Calculated properties

Task: estimate the B2GP-PLYP-D3(BJ)//ωB97X-D3(BJ) result for gaseous Si(O)HBr (name: bromohydridooxosilicon) (remark: the ion is at best metastable).
Answer: adiabatic ionization energy 10.54 eV

Q: What does r2SCAN-D4//ωB97X-D3(BJ) give for gaseous BH3 (name: borane)?
A: The adiabatic ionization energy is 11.71 eV.

Q: What does B2GP-PLYP-D3(BJ)//ωB97X-D3(BJ) give for gaseous RuF4 (name: ruthenium tetrafluoride) (remark: not checked against measurements; a ground state's spin is unsure)?
A: The adiabatic ionization energy is 11.53 eV.

Q: What does CCSD(T)//ωB97X-D3(BJ) give for gaseous BCl2(NMe2) (name: dichloro(dimethylamino)borane) (remark: not checked against measurements)?
A: The adiabatic ionization energy is 9.22 eV.

Q: What does PBE0-D3(BJ)//ωB97X-D3(BJ) give for gaseous CuCl(NH2) (name: amidochlorocopper) (remark: not checked against measurements; the double hybrid and the other functionals disagree)?
A: The adiabatic ionization energy (the cation is rearranged) is 9.26 eV, the vertical electron affinity is 2.37 eV, the adiabatic electron affinity is 2.49 eV and the anion vertical detachment energy is 2.88 eV.

Task: estimate the ωB97M-V//ωB97X-D3(BJ) result for gaseous As(iPr)Cl (name: chloro(isopropyl)arsenic) (remark: not checked against measurements).
Answer: adiabatic ionization energy 7.88 eV

Q: What does CCSD(T)//ωB97X-D3(BJ) give for gaseous BBrI (name: bromoiodoboron)?
A: The adiabatic ionization energy is 6.94 eV.

Q: What does B2GP-PLYP-D3(BJ)//ωB97X-D3(BJ) give for gaseous FCO (name: fluoroformyl radical)?
A: The adiabatic ionization energy is 9.34 eV.